Calculated properties

## zirconium(IV) sulfide in P6_3mc
r2SCAN+rVV10 and r2SCAN results
remark: signs depend on the cell's orientation
piezoelectric stress coefficient (e15): -0.06 C/m²
piezoelectric stress coefficient (e31): 0.04 C/m²
piezoelectric stress coefficient (e33): 0.01 C/m²

## TbCrO4 in I4122
r2SCAN+U and HSE06 results
remark: signs depend on the cell's orientation
piezoelectric stress coefficient (e14): -0.14 C/m²

## TiSc2CaO6 in R3
r2SCAN meta-GGA results
remark: signs depend on the cell's orientation
piezoelectric stress coefficient (e11): -0.57 C/m²
piezoelectric stress coefficient (e14): 0.10 C/m²
piezoelectric stress coefficient (e15): -0.39 C/m²
piezoelectric stress coefficient (e22): -0.01 C/m²
piezoelectric stress coefficient (e31): -0.40 C/m²
piezoelectric stress coefficient (e33): -0.12 C/m²

## Ag2SrGeSe2S2 in C2
r2SCAN meta-GGA results
remark: signs depend on the cell's orientation
piezoelectric stress coefficient (e34): 0.23 C/m²
piezoelectric stress coefficient (e36): -0.02 C/m²

## ZnHgS2 in Pmc2_1
r2SCAN meta-GGA results
remark: signs depend on the cell's orientation
piezoelectric stress coefficient (e15): -0.27 C/m²
piezoelectric stress coefficient (e24): -0.22 C/m²
piezoelectric stress coefficient (e31): -0.31 C/m²
piezoelectric stress coefficient (e32): -0.38 C/m²
piezoelectric stress coefficient (e33): 0.46 C/m²

## Pb2Se5 in P1
r2SCAN+rVV10 and r2SCAN results
remark: signs depend on the cell's orientation
piezoelectric stress coefficient (e21): -0.43 C/m²
piezoelectric stress coefficient (e22): -1.45 C/m²
piezoelectric stress coefficient (e23): -1.30 C/m²
piezoelectric stress coefficient (e24): 0.23 C/m²
piezoelectric stress coefficient (e25): -0.14 C/m²
piezoelectric stress coefficient (e26): 0.34 C/m²

## Ba2GeSi3O10 in P2_1
r2SCAN meta-GGA results
remark: signs depend on the cell's orientation
piezoelectric stress coefficient (e34): -0.01 C/m²
piezoelectric stress coefficient (e36): 0.00 C/m²

## Cu2MgP2O8 in P1
r2SCAN and HSE06 results
remark: signs depend on the cell's orientation
piezoelectric stress coefficient (e21): 0.30 C/m²
piezoelectric stress coefficient (e22): 0.42 C/m²
piezoelectric stress coefficient (e23): 0.30 C/m²
piezoelectric stress coefficient (e24): -0.17 C/m²
piezoelectric stress coefficient (e25): 0.13 C/m²
piezoelectric stress coefficient (e26): -0.04 C/m²

## BaSi7P10 in P1
r2SCAN meta-GGA results
remark: signs depend on the cell's orientation
piezoelectric stress coefficient (e31): 0.05 C/m²
piezoelectric stress coefficient (e32): 0.08 C/m²
piezoelectric stress coefficient (e33): -0.27 C/m²
piezoelectric stress coefficient (e34): -0.12 C/m²
piezoelectric stress coefficient (e35): -0.06 C/m²
piezoelectric stress coefficient (e36): -0.09 C/m²

## YWO4 in C2
r2SCAN+U and HSE06 results
remark: signs depend on the cell's orientation
piezoelectric stress coefficient (e14): -0.87 C/m²
piezoelectric stress coefficient (e16): 0.56 C/m²
piezoelectric stress coefficient (e21): 0.66 C/m²
piezoelectric stress coefficient (e22): 0.29 C/m²
piezoelectric stress coefficient (e23): -0.09 C/m²
piezoelectric stress coefficient (e25): 0.04 C/m²

## inverse spinel magnesium indium oxide in P4_122
r2SCAN meta-GGA results
remark: signs depend on the cell's orientation
piezoelectric stress coefficient (e14): -0.01 C/m²

## VAg3Se4 in P-43m
r2SCAN+rVV10 and r2SCAN results
remark: signs depend on the cell's orientation
piezoelectric stress coefficient (e14): -0.11 C/m²

## BaSrGa4O8 in Imm2
r2SCAN meta-GGA results
remark: signs depend on the cell's orientation
piezoelectric stress coefficient (e15): 0.18 C/m²
piezoelectric stress coefficient (e24): -0.09 C/m²
piezoelectric stress coefficient (e31): -0.03 C/m²
piezoelectric stress coefficient (e32): 0.23 C/m²
piezoelectric stress coefficient (e33): -1.22 C/m²

## AgAlGeS4 in I-4
r2SCAN meta-GGA results
remark: signs depend on the cell's orientation
piezoelectric stress coefficient (e14): -0.16 C/m²
piezoelectric stress coefficient (e15): -0.11 C/m²
piezoelectric stress coefficient (e31): 0.02 C/m²
piezoelectric stress coefficient (e36): -0.20 C/m²

## InCdPSe in R3m
r2SCAN+rVV10 and r2SCAN results
remark: signs depend on the cell's orientation
piezoelectric stress coefficient (e15): -0.07 C/m²
piezoelectric stress coefficient (e22): -0.10 C/m²
piezoelectric stress coefficient (e31): -0.09 C/m²
piezoelectric stress coefficient (e33): 0.17 C/m²

## C6H8BKN4 in Cmc2_1
r2SCAN+rVV10 and r2SCAN results
remark: signs depend on the cell's orientation
piezoelectric stress coefficient (e15): -0.04 C/m²
piezoelectric stress coefficient (e24): -0.09 C/m²
piezoelectric stress coefficient (e31): -0.05 C/m²
piezoelectric stress coefficient (e32): -0.02 C/m²
piezoelectric stress coefficient (e33): -0.09 C/m²

## Sm3NaSiS7 in P6_3
r2SCAN meta-GGA results
remark: signs depend on the cell's orientation
piezoelectric stress coefficient (e14): -0.13 C/m²
piezoelectric stress coefficient (e15): -0.24 C/m²
piezoelectric stress coefficient (e31): -0.38 C/m²
piezoelectric stress coefficient (e33): 1.15 C/m²

## Ag2GaAlS4 in I-4
r2SCAN meta-GGA results
remark: signs depend on the cell's orientation
piezoelectric stress coefficient (e14): 0.32 C/m²
piezoelectric stress coefficient (e15): 0.01 C/m²
piezoelectric stress coefficient (e31): 0.01 C/m²
piezoelectric stress coefficient (e36): 0.15 C/m²

## BeLiSb in P6_3mc
r2SCAN meta-GGA results
remark: signs depend on the cell's orientation
piezoelectric stress coefficient (e15): 0.02 C/m²
piezoelectric stress coefficient (e31): -0.30 C/m²
piezoelectric stress coefficient (e33): 0.77 C/m²

## Bi7O5F11 in C2
r2SCAN meta-GGA results
remark: signs depend on the cell's orientation
piezoelectric stress coefficient (e34): 0.24 C/m²
piezoelectric stress coefficient (e36): 0.31 C/m²

## Al2Sr2SiO7 in P2_1
r2SCAN meta-GGA results
remark: signs depend on the cell's orientation
piezoelectric stress coefficient (e14): -0.04 C/m²
piezoelectric stress coefficient (e16): 0.00 C/m²
piezoelectric stress coefficient (e21): 0.04 C/m²
piezoelectric stress coefficient (e22): 0.05 C/m²
piezoelectric stress coefficient (e23): 0.03 C/m²
piezoelectric stress coefficient (e25): 0.20 C/m²

## Eu2GeSe4 in P21
PBEsol+U results
remark: signs depend on the cell's orientation
piezoelectric stress coefficient (e14): 0.01 C/m²
piezoelectric stress coefficient (e16): -0.07 C/m²
piezoelectric stress coefficient (e21): -0.10 C/m²
piezoelectric stress coefficient (e22): -0.62 C/m²
piezoelectric stress coefficient (e23): -0.06 C/m²
piezoelectric stress coefficient (e25): 0.05 C/m²

## GaFeSr2O5 in Cmc2_1
r2SCAN+U and HSE06 results
remark: signs depend on the cell's orientation
piezoelectric stress coefficient (e15): -0.01 C/m²
piezoelectric stress coefficient (e24): 0.15 C/m²
piezoelectric stress coefficient (e31): -0.31 C/m²
piezoelectric stress coefficient (e32): 0.42 C/m²
piezoelectric stress coefficient (e33): 0.54 C/m²

## MgCd4S5 in I-4
r2SCAN+rVV10 and r2SCAN results
remark: signs depend on the cell's orientation
piezoelectric stress coefficient (e14): 0.28 C/m²
piezoelectric stress coefficient (e15): 0.20 C/m²
piezoelectric stress coefficient (e31): 0.20 C/m²
piezoelectric stress coefficient (e36): 0.27 C/m²

## BiTa3P6O24 in R3
r2SCAN meta-GGA results
remark: signs depend on the cell's orientation
piezoelectric stress coefficient (e11): -0.03 C/m²
piezoelectric stress coefficient (e14): -0.04 C/m²
piezoelectric stress coefficient (e15): 0.05 C/m²
piezoelectric stress coefficient (e22): 0.11 C/m²
piezoelectric stress coefficient (e31): 0.20 C/m²
piezoelectric stress coefficient (e33): 0.05 C/m²

## SrBaNF in R3m
r2SCAN meta-GGA results
remark: signs depend on the cell's orientation
piezoelectric stress coefficient (e15): 0.01 C/m²
piezoelectric stress coefficient (e22): 0.26 C/m²
piezoelectric stress coefficient (e31): -0.26 C/m²
piezoelectric stress coefficient (e33): -0.70 C/m²

## beta-MnS in F-43m
r2SCAN and HSE06 results
remark: signs depend on the cell's orientation
piezoelectric stress coefficient (e14): 0.14 C/m²

## Mg4B6O12Se in I-43m
r2SCAN meta-GGA results
remark: signs depend on the cell's orientation
piezoelectric stress coefficient (e14): 0.47 C/m²

## ZnCaSrP2 in Cmc2_1
r2SCAN meta-GGA results
remark: signs depend on the cell's orientation
piezoelectric stress coefficient (e15): 0.15 C/m²
piezoelectric stress coefficient (e24): 0.39 C/m²
piezoelectric stress coefficient (e31): 0.13 C/m²
piezoelectric stress coefficient (e32): 0.72 C/m²
piezoelectric stress coefficient (e33): -1.09 C/m²

## ZnCdTeSe in I2_12_12_1
r2SCAN+rVV10 and r2SCAN results
remark: signs depend on the cell's orientation
piezoelectric stress coefficient (e14): -0.09 C/m²
piezoelectric stress coefficient (e25): -0.09 C/m²
piezoelectric stress coefficient (e36): -0.07 C/m²

## V2HfMgO6 in P1
r2SCAN+U and HSE06 results
remark: signs depend on the cell's orientation
piezoelectric stress coefficient (e31): 0.03 C/m²
piezoelectric stress coefficient (e32): 0.03 C/m²
piezoelectric stress coefficient (e33): -0.66 C/m²
piezoelectric stress coefficient (e34): -0.02 C/m²
piezoelectric stress coefficient (e35): 0.02 C/m²
piezoelectric stress coefficient (e36): 0.07 C/m²

## P2Te2O9 in Cc
r2SCAN meta-GGA results
remark: signs depend on the cell's orientation
piezoelectric stress coefficient (e31): -0.17 C/m²
piezoelectric stress coefficient (e32): -0.32 C/m²
piezoelectric stress coefficient (e33): 0.35 C/m²
piezoelectric stress coefficient (e35): -0.18 C/m²